Simulation summary

## Fm-3m TiC(100) on Pm-3m BaSnO3(100), fit 2
r²SCAN+rVV10 results
shortest distance across the interface: 1.90 angstrom
interface dipole potential: 0.447 eV

## rhombohedral InF₃ (0001) covered by tetragonal Pd₄Se (100), coincidence cell 2
r²SCAN+rVV10 results
shortest distance across the interface: 2.08 angstrom
interface dipole potential: -1.51 eV

## hexagonal GaN (0001)A covered by AuCu3-type TmIn₃ (111)
r²SCAN+rVV10 results
shortest distance across the interface: 2.17 angstrom
interface dipole potential: 0.390 eV

## fluorite-type HgF₂ (100) covered by monoclinic HfTe₃ (001)
r²SCAN+rVV10 results
shortest distance across the interface: 2.22 angstrom
interface dipole potential: -2.42 eV

## cubic CaO (100) covered by tetragonal TiSb₂ (101)
r²SCAN+rVV10 results
shortest distance across the interface: 1.93 angstrom
interface dipole potential: 2.51 eV

## P63/mmc Ti(10-11) on P4mm BaTiO3(100)
r²SCAN+rVV10 results
shortest distance across the interface: 2.00 angstrom
interface dipole potential: -0.295 eV

## cubic GaP (100) covered by orthorhombic antiperovskite Ba₃GeO (010)
r²SCAN+rVV10 results
shortest distance across the interface: 1.87 angstrom
interface dipole potential: -4.29 eV

## α-B₆O (0001) covered by α-Al (111), coincidence cell 2
r²SCAN+rVV10 results
shortest distance across the interface: 2.43 angstrom
interface dipole potential: -0.551 eV

## tetragonal Pr₂O₂Te (103) covered by fcc Pt (110)
r²SCAN+rVV10 results
shortest distance across the interface: 2.07 angstrom
interface dipole potential: 1.75 eV

## cubic GaN (110) covered by hexagonal Ru (0001)
r²SCAN+rVV10 results
shortest distance across the interface: 2.18 angstrom
interface dipole potential: 0.588 eV

## tetragonal BaHI (001) covered by WC-type MoP (101̄0)
r²SCAN+rVV10 results
shortest distance across the interface: 3.36 angstrom
interface dipole potential: 0.201 eV

## rhombohedral CdCl₂ (0001) covered by rhombohedral Bi₃Se₄ (0001)
r²SCAN+rVV10 results
shortest distance across the interface: 3.55 angstrom
interface dipole potential: 0.0344 eV

## P-3m1 PtSe2(0001) on P63mc ZnS(0001)A [4H polytype]
r²SCAN+rVV10 results
shortest distance across the interface: 3.12 angstrom
interface dipole potential: 0.0864 eV

## hexagonal MoTe₂ (0001) covered by fcc Pt (111)
r²SCAN+rVV10 results
shortest distance across the interface: 2.59 angstrom
interface dipole potential: 1.28 eV

## Fm-3m Co(111) on P63/mmc BN(0001)
r²SCAN+rVV10 results
shortest distance across the interface: 2.16 angstrom
interface dipole potential: 1.70 eV

## trigonal MgI₂ (0001) covered by tetragonal TaO₂ (110)
r²SCAN+rVV10 results
shortest distance across the interface: 3.21 angstrom
interface dipole potential: 0.110 eV

## cubic LiBr (100) covered by hexagonal Ti (0001), coincidence cell 2
r²SCAN+rVV10 results
shortest distance across the interface: 2.72 angstrom
interface dipole potential: 2.14 eV

## orthorhombic YAlO₃ (001) covered by fcc Cu (100), coincidence cell 4
r²SCAN+rVV10 results
shortest distance across the interface: 1.97 angstrom
interface dipole potential: 1.00 eV

## rhombohedral Al₂O₃ (011̄2) covered by fcc Cu (111), coincidence cell 3
r²SCAN+rVV10 results
shortest distance across the interface: 2.04 angstrom
interface dipole potential: 0.819 eV

## cubic ZnS (110) covered by rhombohedral Bi (0001), coincidence cell 2
r²SCAN+rVV10 results
shortest distance across the interface: 2.97 angstrom
interface dipole potential: -0.630 eV

## P63/mmc Ti(0001) on F-43m AlSb(100), fit 4
r²SCAN+rVV10 results
shortest distance across the interface: 2.63 angstrom
interface dipole potential: 0.189 eV

## cubic GaN (110) covered by rutile IrO₂ (100)
r²SCAN+rVV10 results
shortest distance across the interface: 1.85 angstrom
interface dipole potential: 1.01 eV

## Im-3m W(111) on P-3m1 Sc2C(0001)
r²SCAN+rVV10 results
shortest distance across the interface: 2.36 angstrom
contact potential: 0.0707 eV

## P6/mmm LaZn5(10-10) on P-4m2 InGaP2(112) [zincblende (110)]
r²SCAN+rVV10 results
shortest distance across the interface: 2.58 angstrom
interface dipole potential: -1.27 eV